* reaction O2* → 2 O* on Si-terminated Mo3Si(110) precovered with 17.0 O per nm², cell cross-section 1.35 nm^2: RPBE//rev-vdW-DF2 (remark: the layer has a lower arrangement that the search missed; the surface itself rearranges; counts from the reactant's rearranged layer; the search may have missed a lower arrangement of the layer; may include a further rebuilding of the surface; the clean surface's value is doubtful) energy of the transition state less that on the clean surface, both relative to the gas -0.08 eV
* bond cleavage in CH3OH* to yield CH3O* and H* on Ru(10-15) with an acetylacetonate adlayer of 1.8 ligands nm⁻², 1.69 nm² cell, acac: acetylacetonate: r2SCAN+rVV10//rev-vdW-DF2 (remark: the same calculation in rev-vdW-DF2 missed its lab check on clean surfaces' barriers; the barrier may be too high, as the path starts above the reactants' lowest state; the clean surface's cell may differ in width) energy of the transition state less that on the clean surface, both relative to the gas 0.40 eV
* reaction SiH2I2* → SiHI2* + H* on Si-terminated PtSi(011) (axes b < a < c) precovered with 3.8 CH3 per nm², cell cross-section 1.58 nm^2: r2SCAN+rVV10//rev-vdW-DF2 (remark: the same calculation in rev-vdW-DF2 missed its lab check on clean surfaces' barriers; it binds differently on the clean surface) energy of the transition state less that on the clean surface, both relative to the gas -0.11 eV
* reaction Si3H8* → SiH3SiH2* + SiH3* on Ni/Si-terminated NiSi(111) precovered with 1.9 dmap per nm², 1.54 nm² cell, dmap: 1-dimethylamino-2-propoxide: RPBE//rev-vdW-DF2 (remark: the layer has a lower arrangement that the search missed; getting through the layer probably has a higher barrier; only an estimate, as no saddle converged; the clean surface's cell may differ in width) energy of the transition state less that on the clean surface, both relative to the gas 0.51 eV
* the reaction Ru(EtCp)2* → Ru(cyclo[C(CHCH3)CHCHCHCH])(EtCp)* + H* on Al-terminated RuAl(100) precovered with 22.3 Ru per nm², 1.61 nm² cell: optB88-vdW//rev-vdW-DF2 (remark: the same calculation in rev-vdW-DF2 missed its lab check on clean surfaces' barriers; the search may have missed a lower arrangement of the layer; it binds differently on the clean surface) energy of the transition state less that on the clean surface, both relative to the gas -5.39 eV
* the reaction Co(tmeda)Cl2* → Co(CH3N(CH2)CH2CH2N(CH3)CH3)Cl2* + H* on Si-terminated CoSi2(111) precovered with 2.7 N(CH3)2 per nm², 1.49 nm² cell, tmeda: tetramethylethylenediamine: rev-vdW-DF2 (remark: this method missed its lab check on clean surfaces' barriers; the clean surface was searched harder than the layer; it binds differently on the clean surface; further bonds break past the saddle) energy of the transition state less that on the clean surface, both relative to the gas 1.20 eV
* surface reaction Si3H8(a) → SiH3SiH2(a) + SiH3(a) on Si-terminated NbSi2(10-12) with Cl preadsorbed at 9.1 atoms nm⁻², cell cross-section 1.53 nm^2: rev-vdW-DF2 (remark: this method missed its lab check on clean surfaces' barriers; the layer has a lower arrangement that the search missed; the surface itself rearranges; the layer rearranges into a higher form than its reference, and a lower one may exist; the search may have missed a lower arrangement of the layer; may include a further rebuilding of the surface; getting through the layer probably has a higher barrier; only an estimate, as no saddle converged; it binds differently on the clean surface; the clean surface's value is doubtful) energy of the transition state less that on the clean surface, both relative to the gas 2.56 eV
* the reaction Rh(acac)(cod)* + O* → Rh(CH3C(O)CHC(CH2)O)(cod)* + OH* on Rh(211) precovered with 7.9 O per nm², 1.78 nm² cell, acac: acetylacetonate, cod: 1,5-cyclooctadiene: optB88-vdW//rev-vdW-DF2 (remark: the same calculation in rev-vdW-DF2 missed its lab check on clean surfaces' barriers; the barrier may be too high, as the path starts above the reactants' lowest state; the layer rearranges into a higher form than its reference, and a lower one may exist; the clean surface was searched harder than the layer; it binds differently on the clean surface; the clean surface's cell may differ in width) energy of the transition state less that on the clean surface, both relative to the gas 3.18 eV
* reaction Ni(Me-amd)* → Ni* + Me-amd* on Si-terminated NiSi2(111) precovered with 15.6 Ni per nm², 1.15 nm² cell, Me-amd: N,N'-dimethylacetamidinate: r2SCAN+rVV10//rev-vdW-DF2 (remark: the same calculation in rev-vdW-DF2 missed its lab check on clean surfaces' barriers; the saddle has no imaginary mode on a rigid slab; the clean surface was searched harder than the layer) energy of the transition state less that on the clean surface, both relative to the gas 0.36 eV
* surface reaction SiH3N(CH3)2(a) → N(CH3)2(a) + SiH3(a) on Si-terminated TaSi2(10-12) with I preadsorbed at 6.5 atoms nm⁻², cell cross-section 1.53 nm^2: RPBE//rev-vdW-DF2 (remark: the surface itself rearranges; the layer rearranges into a higher form than its reference, and a lower one may exist; the search may have missed a lower arrangement of the layer; it binds differently on the clean surface) energy of the transition state less that on the clean surface, both relative to the gas 4.56 eV
* dissociation of adsorbed SiCl4 into adsorbed SiCl3 and adsorbed Cl on the Si-terminated (011) surface of IrSi (b < a < c setting) precovered with 10.2 P per nm², cell cross-section 1.57 nm^2: r2SCAN+rVV10//rev-vdW-DF2 (remark: the same calculation in rev-vdW-DF2 missed its lab check on clean surfaces' barriers; DFT didn't follow the whole path; it binds differently on the clean surface) energy of the transition state less that on the clean surface, both relative to the gas 0.07 eV
* reaction H2O* → OH* + H* on Ir(211) precovered with 1.6 hfac per nm², 1.82 nm² cell, hfac: hexafluoroacetylacetonate: optB88-vdW//rev-vdW-DF2 (remark: the same calculation in rev-vdW-DF2 missed its lab check on clean surfaces' barriers; the clean surface's cell may differ in width) energy of the transition state less that on the clean surface, both relative to the gas -0.06 eV
* SiH3CH3* → CH3* + SiH3* on tetragonal MoSi2(112) (Si-terminated) with 4.0 PF3/nm² preadsorbed, cell cross-section 1.24 nm^2: RPBE//rev-vdW-DF2 (remark: the layer has a lower arrangement that the search missed; counts from the reactant's rearranged layer; the top may be too high, as its layer is in a higher form than the reactant's; the search may have missed a lower arrangement of the layer; the clean surface was searched harder than the layer; only an estimate, as no saddle converged; it binds differently on the clean surface) energy of the transition state less that on the clean surface, both relative to the gas 0.39 eV
* SiHCl3* → SiCl3* + H* on Co/Si-terminated CoSi(100) with 4.3 preadsorbed PF3 per nm², cell cross-section 1.17 nm^2: optB88-vdW//rev-vdW-DF2 (remark: the same calculation in rev-vdW-DF2 missed its lab check on clean surfaces' barriers; it binds differently on the clean surface; the clean surface's value is doubtful) energy of the transition state less that on the clean surface, both relative to the gas 0.54 eV
* AlH3–N(CH3)3 bond cleavage in adsorbed AlH3(N(CH3)3) on Mo(110) precovered by 14.3 Al/nm², giving AlH3* + N(CH3)3*, cell cross-section 1.12 nm^2: rev-vdW-DF2 (remark: this method missed its lab check on clean surfaces' barriers; the clean surface was searched harder than the layer) energy of the transition state less that on the clean surface, both relative to the gas 1.12 eV
* reaction Al(CH3)2Cl* → Al(CH3)Cl* + CH3* on Al-terminated θ-CuAl2(001) precovered with 3.8 (Cp) per nm², cell cross-section 1.83 nm^2: optB88-vdW//rev-vdW-DF2 (remark: the same calculation in rev-vdW-DF2 missed its lab check on clean surfaces' barriers; the barrier may be far too high, as the path may not begin at the reactant's lowest pose; the layer rearranges into a higher form than its reference, and a lower one may exist; the search may have missed a lower arrangement of the layer; it binds differently on the clean surface; the clean surface's cell may differ in width) energy of the transition state less that on the clean surface, both relative to the gas 1.55 eV